optB88-vdW//rev-vdW-DF2 run on the reaction MoH2(EtCp)2* → MoH2(EtCp)* + (EtCp)* on Mo(110) precovered with 9.1 CO per nm², 1.75 nm² cell (remark: the same calculation in rev-vdW-DF2 missed its lab check on clean surfaces' barriers; an adsorbate's ring lies on the surface, and has nearly left its metal; an adsorbed state may be short-lived; the barrier may be far too high, as the path may not begin at the reactant's lowest pose; the barrier may be far too high, as the top wasn't joined to the reactant; no saddle, as the path falls straight to the products) finished: energy of the proposed path's top above the adsorbed reactant = 0.88 eV
HSE06 on r²SCAN+rVV10 geometries run on planar-constrained hexagonal h-AlN with 8.33% of the cations replaced by Mg and 8.33% by Si, clamped to the wurtzite phase's (0001) plane at -3% biaxial strain, one quasi-random Al40Mg4Si4N48 cell (remark: not checked against measurements) finished: highest filled level relative to the wurtzite film's (aligned at the anions) = 1.03 eV, lowest empty level relative to the wurtzite film's (aligned at the anions) = 0.47 eV
HSE06 run on monoclinic ZrO2 (P21/c), Cl on O's site next to Ta on Zr's site, charge -1, spin 1/2, on the O site with 3 Zr at a mean 2.09 Å, about C1 symmetry, nucleus: Zr with 7 O at 2.07 to 2.30 Å, 3.39 Å from the atom with the most spin (remark: this charge is never the stable one) finished: net spin on the atom (in its Voronoi cell) = 0.004 electrons, net s spin on the atom (in its PAW sphere) = 0.002 electrons, net d spin on the atom (in its PAW sphere) = 0.003 electrons
r2SCAN run on amorphous indium gallium zinc oxide with an atomic ratio of In:Ga:Zn = 2:1:2, Ga atom (neighbours O at 1.84, 1.85, 1.86 and 1.98 Å; nearest metal In at 2.99 Å; 2.72 Å from the defect) at interstitial H (charge +1; as a hydroxyl; nearest metals In at 2.6 Å, In at 2.7 Å, Ga at 2.7 Å, In at 2.8 Å and In at 3.0 Å) (remark: not checked against measurements; a learned potential made the glass; without the cell's charged background, about 0.2 eV higher per unit of positive charge; with the core hole its sign may differ) finished: initial-state Ga 1s binding-energy shift (relative to its element's mean in the defect-free film) = 0.32 eV, initial-state Ga 1s binding-energy shift (relative to the same atom without the defect) = 0.37 eV
r²SCAN+rVV10 run on F-covered Rh(111) at a coverage of 12.1 F atoms/nm², starting from the clean surface, reaction 1/2 F2(g) → F(surface), 0.75 nm² cell (remark: this method missed its lab check; a rebuilt layer, which a real surface needn't reach; r2SCAN+rVV10's magnetism here may be an artefact) finished: mean reaction energy (from zero up to this coverage) = -2.59 eV, mean reaction energy (from 8.0 per nm² up to this coverage) = -2.33 eV
PBEsol on HSE06 geometries run on monoclinic HfO₂, Hg incorporated on the Hf sublattice, charge -1, spin 1/2, about C1 symmetry, nucleus: O with 2 Hf at 2.01 to 2.07 Å and 1 Hg at 2.12 Å, 2.69 Å from the atom with the most spin finished: isotropic ¹⁷O hyperfine coupling a = -38.1 MHz, axial ¹⁷O hyperfine coupling b (A∥ = a + 2b) = -30.4 MHz, quadrupole coupling eQVzz/h of ¹⁷O = -5.21 MHz, net spin on the atom (in its Voronoi cell) = 0.188 electrons
LAK on r²SCAN geometries run on a-In-Ga-O (cation ratio In:Ga = 1:2), O atom (bonded to 3 Ga; 3.55 Å from the defect) at interstitial H (charge -1; as a hydroxyl; nearest metals Ga at 2.4 Å, In at 2.7 Å, Ga at 2.8 Å, Ga at 3.1 Å and Ga at 3.2 Å) (remark: such values missed their lab check; a learned potential made the glass; metals trap two of the electrons, and in HSE06 such forms are almost never as stable as charge +1; includes a lasting rearrangement of the glass) finished: quadrupole coupling C_Q of ¹⁷O = 6.08 MHz
r2SCAN run on amorphous In-Ga-Zn oxide (In:Ga:Zn = 1:2:1), metal with a share of the trapped electrons at an O vacancy holding one H (charge -1; with two electrons trapped on metals) (remark: such values missed their lab check; a learned potential made the glass; some sites may ionize in a larger cell; most sites are probably less stable than at charge +1) finished: size of the quadrupole coupling C_Q of ⁶⁷Zn (mean over 7 sites where that is Zn) = 20.6 MHz, size of the quadrupole coupling C_Q of ⁶⁷Zn (lowest of 7 sites where that is Zn) = 15.5 MHz, size of the quadrupole coupling C_Q of ⁶⁷Zn (highest of 7 sites where that is Zn) = 28.8 MHz, scatter (1σ) of the size of the quadrupole coupling C_Q of ⁶⁷Zn (over 7 sites where that is Zn) = 5.6 MHz
r2SCAN run on a-Ga-Zn-O (cation ratio Ga:Zn = 1:5), Zn atom (bonded to 4 O; 2.85 Å from the defect) at an O vacancy holding two H (charge 0; as two H on metals; the missing O was bonded to 4 Zn; nearest metals Zn at 2.0 Å, Zn at 2.1 Å, Zn at 2.4 Å, Zn at 2.8 Å and Zn at 2.9 Å) (remark: not checked against measurements; a learned potential made the glass; includes a lasting rearrangement of the glass; with the core hole its sign may differ) finished: initial-state Zn 1s binding-energy shift (relative to its element's mean in the defect-free film) = 0.28 eV, initial-state Zn 1s binding-energy shift (relative to the same atom without the defect) = 0.24 eV
rev-vdW-DF2//r²SCAN+rVV10 run on β-Si3N4(10-10) with 4.5 NH2 and 4.5 NH per nm², etch step (*N)2Si(OH)2 + H2O(g) → (*N)Si(OH)3 + *NH (H2O breaking the Si-N back bond, with a neighbouring group of the surface as the proton's relay; once the site has reacted with 1 H2O), 1.32 nm² cell (remark: r2SCAN+rVV10 missed its lab check on barriers) finished: activation barrier (from the adsorbed state) = 1.88 eV, transition-state energy (relative to the separated reactants) = 1.25 eV, reverse barrier = 1.44 eV
PBEsol on HSE06 geometries run on quartz (SiO₂) (P3₂21, No. 154), pair made of Hf incorporated on the Si sublattice and P incorporated on the Si sublattice, charge 0, spin 1/2, about C1 symmetry, nucleus: O with 1 P at 1.60 Å and 1 Si at 1.64 Å, 1.6 Å from the atom with the most spin (remark: this charge is never the stable one) finished: isotropic ¹⁷O hyperfine coupling a = -48.1 MHz, axial ¹⁷O hyperfine coupling b (A∥ = a + 2b) = -5.62 MHz, quadrupole coupling eQVzz/h of ¹⁷O = -7.07 MHz, net spin on the atom (in its Voronoi cell) = 0.039 electrons
r²SCAN+rVV10 run on hydroxylated rutile SnO₂(110) with 4.7 terminal OH and 4.7 bridging OH per nm², reaction O-H* + O-GaEt2* → (O)2GaEt* + C2H6 (later ligand exchange; following O-H* + GaEt3 → O-GaEt2* + C2H6; the grafted Ga is bonded to one O and one OH of the surface), 1.29 nm² cell (remark: other bonds change too; sensitive to the slab's thickness) finished: Bader charge of the reacting Ga atom at the transition state = 1.61 e, Bader charge of the reacting C atom at the transition state = -0.50 e
r²SCAN+rVV10 on rescaled r²SCAN geometries run on V (Im3̄m, No. 229), B interstitial, most stable site, B next to 6 V, B taken from B2H6 with release of H2 (remark: the same calculation in r2SCAN missed its lab check on heats of solution; run without spin, though r2SCAN would give the crystal moments) finished: solution energy (without zero-point energy) = 0.09 eV, solution energy (with zero-point energy from r2SCAN) = -0.24 eV
RPBE//rev-vdW-DF2 run on TaI5 adsorbed on Si-terminated TaSi2(10-12) precovered with 6.5 I per nm², 1.53 nm² cell (remark: the same calculation in rev-vdW-DF2 missed its lab check on clean surfaces; the surface itself rearranges; an adsorbed state may be short-lived; it may split as it lands; the search may have missed a lower arrangement of the layer; the clean surface was searched harder than the layer; it binds differently on the clean surface) finished: change in adsorption energy from the clean surface (positive if weaker) = 1.26 eV
r²SCAN on HSE06 geometries run on hexagonal La₂O₃, pair made of F incorporated on the O sublattice and an O monovacancy, charge -1, spin 1, on the O site with 6 La at a mean 2.73 Å and the O site with 4 La at a mean 2.39 Å, about Cs symmetry, nucleus: La with 7 O at 2.36 to 2.78 Å, 5.37 Å from the atom with the most spin, mean of 2 alike (remark: hardly checked against measurements for such a metal; the orbital term is left out, and may be large; the isotropic part lacks core polarization) finished: isotropic ¹³⁹La hyperfine coupling a = -8.85 MHz, axial ¹³⁹La hyperfine coupling b (A∥ = a + 2b) = 0.66 MHz
r2SCAN run on amorphous In-Zn oxide (In:Zn = 1:1), Zn atom (bonded to 4 O at 1.98 to 2.08 Å), defect-free, quenched sample 5 (remark: such values missed their lab check; a learned potential made the glass; the sign means little, as η is near 1) finished: quadrupole coupling C_Q of ⁶⁷Zn = 15.8 MHz, field-gradient asymmetry η = 0.94
r2SCAN run on AuAl₂ (Fm3̄m, No. 225), suspended (111)-oriented film, 3.12 nm in thickness,, 27 atomic layers, both faces Al-terminated and cut 0.87 Å above the next Au layer finished: density of states at the Fermi level = 0.525 states/(eV atom)
r2SCAN run on amorphous indium gallium zinc oxide with an atomic ratio of In:Ga:Zn = 1:4:1, Ga atom (neighbours O at 1.86, 1.87, 1.90, 2.00 and 2.00 Å; nearest metal Zn at 3.09 Å; 4.56 Å from the defect) at an O vacancy holding one H (charge 0; as H on metal; the missing O was bonded to 2 Ga; nearest metals Ga at 1.7 Å, Ga at 2.1 Å, Ga at 2.7 Å, Zn at 2.8 Å and Zn at 3.1 Å) (remark: a learned potential made the glass; it may ionize in a larger cell; this form is never the stable one in HSE06) finished: net s spin on the atom (in its PAW sphere) = 0.002 electrons, net p spin on the atom (in its PAW sphere) = 0.001 electrons, net d spin on the atom (in its PAW sphere) = 0.000 electrons
harmonic transition-state theory on RPBE//rev-vdW-DF2 run on the reaction WO2Cl2* → WO2Cl* + Cl* on Si-terminated tetragonal WSi2(112) precovered with 12.1 O per nm², 1.24 nm² cell (remark: the saddle has no imaginary mode on a rigid slab; the surface itself rearranges; the layer rearranges into a higher form than its reference, and a lower one may exist; may include a further rebuilding of the surface; may be too fast, as any rise to the separated fragments isn't counted) finished: log10 of the reaction probability per collision from the gas (300 °C, if the layer doesn't block it) = -26.7
r2SCAN run on phosphorus-substituted GaN in the layered hexagonal structure held planar, with 4.17% of anion sites occupied by P, stress-free, Ga48P2N46 cell (remark: not checked against measurements) finished: lattice constant a = 3.320 Å, lattice constant c = 4.874 Å
RPBE//r²SCAN+rVV10 run on bulk solid phase of SrF₂ (Fm-3m), etch reaction SrF2(s) + 2 iPrOH(g) → Sr(OiPr)2(g) + 2 HF(g) (remark: only r2SCAN+rVV10 has a lab check's verdict) finished: overall reaction energy per atom removed = 4.76 eV
optB88-vdW//rev-vdW-DF2 run on HI* + O* -> OH* + I* step on the Cu(111) slab (remark: the same calculation in rev-vdW-DF2 missed its lab check; probably too high; no saddle, as the path falls straight to the products; the top lies below the separated reactants or products) finished: energy of the proposed path's top above the separately adsorbed reactants = -0.10 eV
r2SCAN run on polar o-phase (Pca21) ZrO₂ containing uncompensated O vacancies at a site concentration of 1.56%, (111) film at +2% biaxial strain, Zr32O63 cell, uniform polarization reversal with oxygen crossing the cation planes, through Pbcm (remark: not checked against measurements) finished: switching barrier = 156.6 meV per formula unit, energy of the reversed state relative to the start, with the dopants left in place = -0.4 meV per formula unit, spontaneous polarization (half the charge switched along c) = 71.8 μC/cm²
HSE06 run on rutile GeO₂, pair made of As incorporated on the Ge sublattice and Si incorporated on the Ge sublattice, charge 0, spin 1/2, about C2v symmetry, nucleus: Ge with 6 O at 1.87 to 1.92 Å, 2.93 Å from the atom with the most spin (remark: this charge is never the stable one; the sign means little, as η is near 1) finished: quadrupole coupling eQVzz/h of ⁷³Ge = 17.9 MHz, field-gradient asymmetry η = 0.95